| Crystal | Symmetry | Functional | Result |
|---|---|---|---|
| epsilon-ZrH2 | I4/mmm | DFT-PBEsol | logarithmic average phonon frequency ω_log 20.1 meV; λ⟨ω²⟩ 680 meV² |
| ThPt | Cmcm | DFT-PBEsol | logarithmic average phonon frequency ω_log 7.7 meV; λ⟨ω²⟩ 31 meV² |
| scandium sulfide Sc5S4 | P-3m1 | DFT-PBEsol | logarithmic average phonon frequency ω_log 19.5 meV; clean-limit London penetration depth 94 nm; superconducting coherence length in the clean limit 74 nm; Fermi-surface variation of the superconducting energy gap Δ 51 %; λ⟨ω²⟩ 307 meV² |
| MoCu2Ga4 intermetallic | I4/mmm | DFT-PBEsol | logarithmic average phonon frequency ω_log 14.8 meV; clean-limit London penetration depth 47 nm; superconducting coherence length in the clean limit 3868 nm; λ⟨ω²⟩ 121 meV² |
| YBeSi | P63/mmc | DFT-PBEsol | logarithmic average phonon frequency ω_log 30.0 meV; λ⟨ω²⟩ 385 meV² |
| LiHg2 intermetallic | P6/mmm | DFT-PBEsol | logarithmic average phonon frequency ω_log 2.0 meV; clean-limit London penetration depth 45 nm; superconducting coherence length in the clean limit 164 nm; Fermi-surface variation of the superconducting energy gap Δ 45 %; λ⟨ω²⟩ 82 meV² |
| La2Cu2Cd intermetallic | P4/mbm | DFT-PBEsol | logarithmic average phonon frequency ω_log 8.7 meV; clean-limit London penetration depth 70 nm; superconducting coherence length in the clean limit 125 nm; Fermi-surface variation of the superconducting energy gap Δ 25 %; λ⟨ω²⟩ 73 meV² |
| RuBe3 | P63/mmc | DFT (r2SCAN) | logarithmic average phonon frequency ω_log 18.3 meV; clean-limit London penetration depth (r2SCAN) 45 nm; coherence length ξ of the defect-free superconductor calculated with the r2SCAN functional 86 nm; spread of SC gap Δ(k) over the FS, r2SCAN 34 %; λ⟨ω²⟩ (r2SCAN) 751 meV² |
| ScNi intermetallic | Pm-3m | DFT-PBEsol | logarithmic average phonon frequency ω_log 15.3 meV; λ⟨ω²⟩ 90 meV² |
| rock-salt ScS | Fm-3m | DFT-PBEsol | logarithmic average phonon frequency ω_log 18.1 meV; clean-limit London penetration depth 38 nm; superconducting coherence length in the clean limit 100 nm; Fermi-surface variation of the superconducting energy gap Δ 57 %; λ⟨ω²⟩ 329 meV² |
| yttrium germanide YGe3 | Cmcm | DFT-PBEsol | logarithmic average phonon frequency ω_log 13.5 meV; clean-limit London penetration depth 47 nm; superconducting coherence length in the clean limit 411 nm; Fermi-surface variation of the superconducting energy gap Δ 81 %; λ⟨ω²⟩ 138 meV² |
| CaZn5 intermetallic | P6/mmm | DFT-PBEsol | logarithmic average phonon frequency ω_log 12.7 meV; clean-limit London penetration depth 38 nm; superconducting coherence length in the clean limit 2588 nm; λ⟨ω²⟩ 94 meV² |